DFT results

Compound, Symmetry, Case, Method, Remark, Result
YPO4, P21/c, "(001) surface, ending in half a plane of O over Y, from the bulk band edges", hybrid DFT (HSE06), -, E_vac − E_CBM 1.14 eV
Bi₂Ge₃Te₆, #160, "single Bi ↔ Ge site swap, charge: 0", r2SCAN+rVV10, -, close anti-site pair energy -0.39 eV
indium aluminum arsenide InAl₃As₄, #215, "(1 1 0) facet, terminated by As over 2 Al, from the bulk band edges", DFT (r2SCAN), -, E_vac − E_VBM 5.54 eV
vanadium chloride V₃Cl₈, #12, -, r2SCAN+U+rVV10, -, exfoliation energy normalised by in-plane area 13.1 meV/Å²; layer exfoliation energy (ΔE_exf) 52 meV/atom; monolayer IP 6.05 eV; electron affinity (EA) of a single layer 5.84 eV; single-layer total magnetization 7 μB per formula unit
zinc arsenide ZnAs₂, #14, "(1 0 0) facet, terminated by ZnAs over 2 As, from the bulk band edges", DFT (r2SCAN), -, E_vac − E_VBM 4.46 eV
U-Rh-In compound U₂RhIn₈, #123, "(1 0 0) facet, terminated by 5 In over U₂RhIn₃ and, on the other side, terminated by U₂RhIn₃ over 5 In", DFT (r2SCAN), -, mean surface excess energy per unit area 1.06 J/m^2; mean tensile surface stress τ (in-plane average) 1.2 N/m
gallium aluminum oxide Ga₃AlO₆, #148, "Al vacancy defect, optimal growth conditions for forming the defect", r2SCAN with HSE06 band edges, -, defect formation energy of the +3 charge state for E_F at the valence band edge 2.90 eV; defect formation energy of the +2 charge state for E_F at the valence band edge 3.25 eV; defect formation energy of the +1 charge state for E_F at the valence band edge 4.49 eV; defect formation energy of the -2 charge state for E_F at the valence band edge 9.34 eV; defect formation energy of the -3 charge state for E_F at the valence band edge 11.91 eV
Sc-V-Pt-Sn compound ScVPt₂Sn₂, #31, "(0 1 1) facet, terminated by Sn over ScPtSn, from the bulk band edges", hybrid DFT (HSE06), -, E_vac − E_VBM 4.01 eV
manganese chromium sulfide Mn₃CrS₆, #148, "(0001) facet, terminated by a half-occupied layer of Cr over 3 S", DFT (r2SCAN), -, local magnetic moment of the topmost Cr atoms 3.13 μ_B; local magnetic moment of the topmost Mn atoms 3.48 μ_B
barium strontium oxide Ba₃SrO₄, #65, "O vacancy defect, atomic position 4i: 0, 0.26, 0", DD-RSH-CAM, further charges may be stable, (+2/+1) defect level above the top of the valence band 3.18 eV; (+2/+1) defect level below the bottom of the conduction band 1.54 eV
Co-Ga compound Co₂Ga₃, #164, "(011̄1) facet, terminated by Ga over Co", DFT (r2SCAN), -, local magnetic moment of the topmost Co atoms 1.56 μ_B
Cr5B2P, I4/mcm, "neutral B vacancy, B-rich", DFT (r2SCAN), -, formation energy E_f 2.14 eV